Simulation summary

With PBE+D3(BJ), we obtain for the (11-20) surface of MgZn3O4 in P3m1 (8.1 Å film) (remark: doubtful: it includes the strain energy of another functional's geometry) a surface energy of 1.54 J/m².
With PET-MAD-S 1.6 (machine-learned potential), we obtain for the (1 1 0) facet of ordered HgS0.5Se0.5 in Pmc21, no. 26 (thickness t = 11.0 Å) a surface energy of 0.18 J/m².
Calculations on the (1 1 0) facet of thortveitite-type magnesium pyroarsenate (thickness t = 10.3 Å) with PBE (remark: doubtful: the cells may differ in a second way, such as a distortion that only some of them made, so their differences needn't come from the stated change) yield a surface energy of 0.42 J/m².
Calculations on the (1 0 0) facet of TiNiGe2 in Pmn21, no. 31 (thickness t = 5.8 Å) with PBEsol yield a surface energy of 1.33 J/m².